DFT results

When a neutral Ge vacancy (V_Ge) (site 3 of 6) in monoclinic C1 Ge11 (space group C2, monoclinic) (in the germanium-rich limit, using a cell of 24 atoms) is calculated with PET-OMAD-S (machine-learned potential), the formation energy E_f is 0.49 eV.

We ran r2SCAN+SOC on a neutral Sb vacancy in CuSnSb (space group P3m1) (27-atom cell, from the pure elements) (remark: doubtful: it includes the strain energy of another functional's geometry) and found that its formation energy E_f is 1.21 eV.

We ran r2SCAN on a neutral Ta-on-Cu antisite in TiTaCu2Ge4 (space group P4mm) (32-atom cell, from the pure elements) and found that its formation energy E_f is 1.47 eV.

We ran r2SCAN+rVV10 on a neutral Mn vacancy (next to 3 Al, 6 Mn and 3 Ta) in Ta2CrMn8Al (space group P3m1) (36-atom cell, from the pure elements) (remark: doubtful) and found that its formation energy E_f is 1.84 eV.

When a neutral Ir vacancy (V_Ir) in cubic Y-Ir-Zn compound YIrZn4 (space group F-43m, cubic) (24-atom supercell, elemental reference states) is calculated with r2SCAN (remark: doubtful), the formation energy E_f is 2.94 eV.

When a neutral Li interstitial in Cd5ZnS5Se (space group Cm) (36-atom cell, from the pure elements) is calculated with r2SCAN+D4 (remark: doubtful), the formation energy E_f is 0.32 eV.

We ran MACE-MPA-0 (machine-learned potential) on a neutral Ga vacancy (V_Ga) in triclinic Mg-Au-Ga compound MgAu8Ga2 (space group P-1, triclinic) (33-atom supercell, elemental reference states) and found that its formation energy E_f is 0.65 eV.

When a neutral Cl vacancy (V_Cl) (4-fold site) in a sheet of lithium zinc chloride (LiZnCl3) (40-atom supercell, elemental reference states) is calculated with HSE06 (remark: doubtful: it includes the strain energy of another functional's geometry), the formation energy E_f is 3.86 eV.

We ran r2SCAN+rVV10 on a neutral Cd vacancy (V_Cd) (site 4 of 5) in trigonal Cd5 Hg1 Se1 Te5 (space group P3m1, trigonal) (36-atom supercell, elemental reference states) (remark: doubtful: it includes the strain energy of another functional's geometry) and found that its formation energy E_f is 2.74 eV.

We ran r2SCAN+rVV10 on a neutral Ni vacancy (Vac_Ni) in tetragonal V-Ni-Ga compound VNiGa (space group I4mm, tetragonal) (27-atom supercell, elemental reference states) and found that its formation energy E_f is 1.46 eV.

When neutral interstitial C (C_i) in rhombohedral In-Bi compound In4Bi3 (space group R-3, rhombohedral) (in the indium-rich limit, using a cell of 28 atoms) is calculated with PBEsol, the formation energy E_f is 2.95 eV.

We ran r2SCAN on neutral interstitial C (C_i) in tetragonal As5 Ca8 Se1 (space group I-4, tetragonal) (28-atom supercell, elemental reference states) and found that its formation energy E_f is 2.38 eV.